{"formula": "alpha-quartz SiO2", "sg": "P3221", "case": "B on Si's site next to N on O's site, charge +1, spin 1/2, about C1 symmetry, nucleus: B with 2 O at 1.32 to 1.33 Å and 1 N at 1.54 Å, part of the defect, 1.54 Å from the atom with the most spin", "xc": "HSE06", "remark": "in a test radical the isotropic part was over 25% off the all-electron value", "smallest-magnitude ¹¹B A-tensor principal component [MHz]": -15.5, "middle ¹¹B hyperfine tensor eigenvalue (ordered by magnitude) [MHz]": -22.8, "¹¹B hyperfine tensor eigenvalue of largest magnitude [MHz]": -24.8, "core-polarization contribution to the ¹¹B isotropic hyperfine coupling constant [MHz]": 1.29}
{"formula": "BN", "sg": "F-43m", "case": "boron vacancy defect, charge -2, spin 1/2, about C3v symmetry, nucleus: B with 4 N at 1.52 to 1.59 Å, 1.52 Å from the atom with the most spin, mean of 3 alike", "xc": "HSE06", "remark": "in a test radical the isotropic part was over 25% off the all-electron value", "smallest-magnitude ¹¹B A-tensor principal component [MHz]": -13.4, "middle ¹¹B hyperfine tensor eigenvalue (ordered by magnitude) [MHz]": -22.0, "¹¹B hyperfine tensor eigenvalue of largest magnitude [MHz]": -22.7, "core-polarization contribution to the ¹¹B isotropic hyperfine coupling constant [MHz]": 2.14}
{"formula": "Si", "case": "complex formed by an indium substitutional and a boron substitutional, charge -1, spin 1/2, about C3v symmetry, nucleus: B with 3 Si at 2.04 Å and 1 In at 2.46 Å, part of the defect and with the most spin", "xc": "HSE06", "remark": "in a test radical the isotropic part was over 25% off the all-electron value", "smallest-magnitude ¹¹B A-tensor principal component [MHz]": 7.03, "middle ¹¹B hyperfine tensor eigenvalue (ordered by magnitude) [MHz]": 7.03, "¹¹B hyperfine tensor eigenvalue of largest magnitude [MHz]": 59.7, "core-polarization contribution to the ¹¹B isotropic hyperfine coupling constant [MHz]": -24.1}
{"formula": "GaN", "case": "complex formed by a nitrogen interstitial and a boron-on-gallium substitution, charge +2, spin 1/2, about Cs symmetry, nucleus: B with 3 N at 1.45 to 1.47 Å, part of the defect, 1.45 Å from the atom with the most spin", "xc": "HSE06", "remark": "in a test radical the isotropic part was over 25% off the all-electron value", "smallest-magnitude ¹¹B A-tensor principal component [MHz]": -15.8, "middle ¹¹B hyperfine tensor eigenvalue (ordered by magnitude) [MHz]": -22.1, "¹¹B hyperfine tensor eigenvalue of largest magnitude [MHz]": -24.2, "core-polarization contribution to the ¹¹B isotropic hyperfine coupling constant [MHz]": 1.96}